DFT results

## corundum (Al2O3), arsenic at the aluminum position, charge +1, spin 1/2, about C3 symmetry, nucleus: Al with 6 O at 1.83 to 1.98 Å, 3.53 Å from the atom with the most spin, mean of 3 alike
PBEsol on HSE06 geometries results
remark: this charge is never the stable one
quadrupole coupling eQVzz/h of ²⁷Al: 2.62 MHz
net spin on the atom (in its Voronoi cell): 0.002 electrons

## wurtzite AlN, phosphorus at the nitrogen position, charge +3, spin 1/2, about C1 symmetry, nucleus: Al with 4 N at 1.87 to 1.91 Å, 4.97 Å from the atom with the most spin
PBEsol on HSE06 geometries results
remark: a lower, rearranged state exists
quadrupole coupling eQVzz/h of ²⁷Al: -3.58 MHz
net spin on the atom (in its Voronoi cell): 0.008 electrons